Computed values

crystal; case; functional; remark; result
pristine NiAl(110); ordered monolayer of the carboxylic acid C5H10O2 (R-COOH → RCOO* + ½ H2, R = butyl), molecules packed at 4.33 per nm², 1 to a cell; r2SCAN+rVV10 on rev-vdW-DF2 geometries; not checked against measurements; "grafting energy per molecule from the vapour onto the ungrafted surface (favourable when negative) -1.76 eV; Φ_bare 4.90 eV"
pristine TiC(100); ordered monolayer of the thiol C6H6S (R-SH → RS* + ½ H2, R = phenyl), molecules packed at 3.06 per nm², 2 to a cell; rev-vdW-DF2; not checked against measurements; "grafting energy per molecule from the vapour onto the ungrafted surface (favourable when negative) -1.19 eV; areal reaction energy ΔE/A (uncoated surface and gas as reference, ΔE < 0 favorable) -3.6 eV/nm²; Φ_bare 4.69 eV"
pristine ZrN(100); ordered monolayer of the amine C12H27N (R-NH2 → RNH2*, R = dodecyl), molecules packed at 3.18 per nm², 1 to a cell; BEEF-vdW on rev-vdW-DF2 geometries; not checked against measurements; "grafting energy per molecule from the vapour onto the ungrafted surface (favourable when negative) -1.38 eV; Φ_bare 2.71 eV"
bare Ta(110); ordered monolayer of the amine C8H19N (R-NH2 → RNH2*, R = octyl), 5.21 molecules per nm², 2 per cell; r2SCAN+rVV10 on rev-vdW-DF2 geometries; not checked against measurements; "grafting energy per molecule from the vapour onto the ungrafted surface (favourable when negative) -1.57 eV; Φ_bare 5.00 eV"